{"compound": "MoNi9Zn2", "space_group": "#123", "method": "r²SCAN", "Fermi-level DOS projected onto Mo 4d orbitals (per eV per Mo atom)": 0.59, "Fermi-level DOS projected onto Ni 3d orbitals (per eV per Ni atom)": 0.53, "Fermi-level DOS projected onto Zn 3d orbitals (per eV per Zn atom)": 0.010}
{"compound": "Ga3PdSc6", "space_group": "#11", "method": "r²SCAN", "Fermi-level DOS projected onto Sc 3d orbitals (per eV per Sc atom)": 0.93, "Fermi-level DOS projected onto Pd 4d orbitals (per eV per Pd atom)": 0.30, "Fermi-level DOS projected onto Ga 4s orbitals (per eV per Ga atom)": 0.030, "Fermi-level DOS projected onto Ga 4p orbitals (per eV per Ga atom)": 0.34}
{"compound": "Ti3NiPt2GaAl2", "space_group": "Amm2", "method": "r²SCAN", "Fermi-level DOS projected onto Ti 3d orbitals (per eV per Ti atom)": 0.42, "Fermi-level DOS projected onto Ni 3d orbitals (per eV per Ni atom)": 0.18, "Fermi-level DOS projected onto Pt 5d orbitals (per eV per Pt atom)": 0.20, "Fermi-level DOS projected onto Ga 4s orbitals (per eV per Ga atom)": 0.021, "Fermi-level DOS projected onto Ga 4p orbitals (per eV per Ga atom)": 0.067, "Fermi-level DOS projected onto Al 3p orbitals (per eV per Al atom)": 0.062}
{"compound": "AsRhY", "space_group": "#62", "method": "r²SCAN", "Fermi-level DOS projected onto Y 4d orbitals (per eV per Y atom)": 0.50, "Fermi-level DOS projected onto Rh 4d orbitals (per eV per Rh atom)": 0.99, "Fermi-level DOS projected onto As 4s orbitals (per eV per As atom)": 0.012, "Fermi-level DOS projected onto As 4p orbitals (per eV per As atom)": 0.42}
{"compound": "SiTiW", "space_group": "#62", "method": "r²SCAN", "Fermi-level DOS projected onto Ti 3d orbitals (per eV per Ti atom)": 0.68, "Fermi-level DOS projected onto W 5d orbitals (per eV per W atom)": 0.44, "Fermi-level DOS projected onto Si 3p orbitals (per eV per Si atom)": 0.071}
{"compound": "La2Cu7Al", "space_group": "P-4m2", "method": "r²SCAN", "Fermi-level DOS projected onto La 5d orbitals (per eV per La atom)": 0.87, "Fermi-level DOS projected onto La 4f orbitals (per eV per La atom)": 0.10, "Fermi-level DOS projected onto Cu 3d orbitals (per eV per Cu atom)": 0.089, "Fermi-level DOS projected onto Al 3p orbitals (per eV per Al atom)": 0.81}
{"compound": "AuInNb6", "space_group": "#200", "method": "r²SCAN", "Fermi-level DOS projected onto Nb 4d orbitals (per eV per Nb atom)": 1.69, "Fermi-level DOS projected onto Au 5d orbitals (per eV per Au atom)": 0.39, "Fermi-level DOS projected onto In 5s orbitals (per eV per In atom)": 0.052, "Fermi-level DOS projected onto In 5p orbitals (per eV per In atom)": 0.34}
{"compound": "AgAl2Ir2MnTi2", "space_group": "#115", "method": "r²SCAN", "Fermi-level DOS projected onto Ti 3d orbitals (per eV per Ti atom)": 0.36, "Fermi-level DOS projected onto Mn 3d orbitals (per eV per Mn atom)": 0.34, "Fermi-level DOS projected onto Ir 5d orbitals (per eV per Ir atom)": 0.22, "Fermi-level DOS projected onto Ag 4d orbitals (per eV per Ag atom)": 0.11, "Fermi-level DOS projected onto Al 3p orbitals (per eV per Al atom)": 0.18}